Calculations on CuSnSb2 in Cmmm with DFT (PBEsol) yield a formation energy of 0.09 eV per atom.

With RPA@r2SCAN, we obtain for Al1 C2 Sn1 V4 in P-6m2, No. 187 a formation energy of -0.45 eV per atom.

Calculations on Mg1 Se4 Te1 Zn4 in Imm2, No. 44 with DFT-LDA (remark: doubtful: it includes the strain energy of another functional's geometry) yield a formation energy of -0.68 eV per atom.

With r2SCAN+SOC, we obtain for Cu2 In1 Mg4 in R-3m, No. 166 (remark: doubtful: it includes the strain energy of another functional's geometry) a formation energy of -0.02 eV per atom.

With r2SCAN meta-GGA, we obtain for Eu1 Ge3 Pd1 in I4mm, No. 107 a formation energy of -0.61 eV per atom.

With HSE06 hybrid DFT, we obtain for ordered Sn0.25Si0.375Ge0.375 in Cm, No. 8 a formation energy of 0.07 eV per atom.

Calculations on Al1 Lu1 O8 Ta2 in Cmmm, No. 65 with rSCAN (remark: doubtful: it includes the strain energy of another functional's geometry) yield a formation energy of -3.28 eV per atom.

With SevenNet-0 (machine-learned potential), we obtain for Ba1 Pt1 Si2 Sn1 in I4mm, No. 107 a formation energy of -0.61 eV per atom.

With HSE06 hybrid DFT, we obtain for bixbyite Al2O3 in Ia-3, No. 206 (remark: doubtful: it includes the strain energy of another functional's geometry) a formation energy of -3.12 eV per atom. In experiments on Al2O3 (corundum (α), R-3c), the formation enthalpy is -399.09 kcal/mol (298 K).

Calculations on Cs3 S2 Se2 Ta1 in Fmm2, No. 42 with PET-OMAD-S (machine-learned potential) yield a formation energy of -1.22 eV per atom.

With PET-OMat-S+D3(BJ) (machine-learned potential), we obtain for Al1 As1 Ga2 In2 P4 in Cm, No. 8 a formation energy of -0.33 eV per atom.

With HSE06 hybrid DFT, we obtain for Fe3 In1 Sn2 in P6/mmm, No. 191 (remark: not the ground state; doubtful) a formation energy of 0.03 eV per atom.

With DFT (PBEsol), we obtain for Ag1 Au1 Cu2 In4 Ni2 in Cm, No. 8 a formation energy of -0.11 eV per atom.

Calculations on RhPt3 in P4/mmm with DFT (PBEsol) yield a formation energy of -0.01 eV per atom.

With rSCAN, we obtain for Al2 Nb1 Ti1 in Pmn2_1, No. 31 (remark: doubtful: it includes the strain energy of another functional's geometry) a formation energy of -0.38 eV per atom.

With r2SCAN meta-GGA, we obtain for stannite-type Cu2HgGeS4 a formation energy of -0.40 eV per atom.